Q: What does r²SCAN give for the manganese phosphide Mn2P3 [C2/m]?
A: The C44 is 80.5 GPa, the C55 is 116 GPa, the C66 is 131 GPa, the C15 is 41.6 GPa, the C25 is -13.1 GPa and the C35 is 13.9 GPa.

Task: estimate the r²SCAN result for MgGaON [Pca21].
Answer: C44 63.3 GPa, C55 77.2 GPa and C66 66.7 GPa

Task: estimate the r²SCAN result for Y2NbIr3 [P63/mmc].
Answer: C11 304 GPa, C12 107 GPa, C13 130 GPa, C33 320 GPa and C44 39.1 GPa

Task: estimate the r²SCAN+rVV10 result for As2Ba3P2Zn2 [C2/m].
Answer: C44 39.0 GPa, C55 30.8 GPa, C66 28.6 GPa, C15 4.8 GPa, C25 2.2 GPa and C35 5.2 GPa

Q: What does r²SCAN give for La6ZnGa5 intermetallic [Immm]?
A: The C44 is 41.1 GPa, the C55 is 17.4 GPa and the C66 is 40.7 GPa.

Q: What does r²SCAN give for Pd3Zn8 [C2/m]?
A: The C46 is -16.1 GPa.

Q: What does r²SCAN give for Ti3WAl2 intermetallic [P4/mmm]?
A: The C11 is 207 GPa, the C12 is 127 GPa, the C13 is 101 GPa, the C33 is 197 GPa, the C44 is 91.0 GPa and the C66 is 90.4 GPa.

Task: estimate the r²SCAN result for La3Ni4Cu2 intermetallic [C2/m].
Answer: C11 121 GPa, C12 64.4 GPa, C13 65.5 GPa, C22 144 GPa, C23 70.5 GPa and C33 116 GPa

Q: What does r²SCAN give for Ba3PdIn3 intermetallic [C2/m]?
A: The C46 is 1.4 GPa.

Task: estimate the r²SCAN+U result for the titanium vanadium oxide Ti2VO4 [Fdd2].
Answer: C44 79.9 GPa, C55 96.5 GPa and C66 98.5 GPa

Q: What does r²SCAN+rVV10 give for C7H4OCl2 [P21]?
A: The C44 is 8.9 GPa, the C55 is 6.5 GPa, the C66 is 2.9 GPa, the C15 is 0.3 GPa, the C25 is -6.5 GPa and the C35 is -1.5 GPa.

Q: What does r²SCAN give for Ti4Sb3 [I-43d]?
A: The C11 is 210 GPa, the C12 is 58.8 GPa and the C44 is 55.4 GPa.

Q: What does r²SCAN give for Ti4Ni4Si7 [I4/mmm]?
A: The C11 is 343 GPa, the C12 is 120 GPa, the C13 is 96.3 GPa, the C33 is 350 GPa, the C44 is 102 GPa and the C66 is 115 GPa.

Q: What does r²SCAN+U give for BaFe2F7 [P-1]?
A: The C45 is 3.1 GPa, the C46 is 5.5 GPa and the C56 is -0.6 GPa.

Task: estimate the r²SCAN result for Sc3Cu4Ge2 [P-62m].
Answer: C11 185 GPa, C12 68.0 GPa, C13 84.9 GPa, C33 185 GPa and C44 80.8 GPa

Q: What does r²SCAN give for Mg2FePt5 intermetallic [Pbam]?
A: The C44 is 91.8 GPa, the C55 is 99.8 GPa and the C66 is 42.5 GPa.

Task: estimate the r²SCAN result for MgGaAlS4 [I-4].
Answer: C11 64.7 GPa, C12 28.9 GPa, C13 38.1 GPa, C33 62.0 GPa, C44 37.7 GPa and C66 31.1 GPa

Q: What does r²SCAN give for the dysprosium platinum germanide DyPtGe2 [Immm]?
A: The C11 is 203 GPa, the C12 is 62.5 GPa, the C13 is 101 GPa, the C22 is 256 GPa, the C23 is 77.1 GPa and the C33 is 186 GPa.

Q: What does r²SCAN give for FePt5 intermetallic [C2/m]?
A: The C46 is 15.5 GPa.

Q: What does r²SCAN+rVV10 give for Ca2PSbZn [P21/m]?
A: The C44 is 27.7 GPa, the C55 is 11.7 GPa, the C66 is 31.2 GPa, the C15 is 10.7 GPa, the C25 is 1.1 GPa and the C35 is -1.7 GPa.

Q: What does r²SCAN+rVV10 give for La4Bi2TeSe [P2/m]?
A: The C46 is 22.2 GPa.

Q: What does r²SCAN give for ordered W0.5Mo0.5C [Pmm2]?
A: The C44 is 229 GPa, the C55 is 289 GPa and the C66 is 290 GPa.

Task: estimate the r²SCAN result for Ca3PtIn3Sn2 [P-62m].
Answer: C11 103 GPa, C12 32.9 GPa, C13 38.5 GPa, C33 96.6 GPa and C44 46.2 GPa

Q: What does r²SCAN give for CrRhPt intermetallic [C2/m]?
A: The C11 is 362 GPa, the C12 is 147 GPa, the C13 is 141 GPa, the C22 is 441 GPa, the C23 is 84.6 GPa and the C33 is 442 GPa.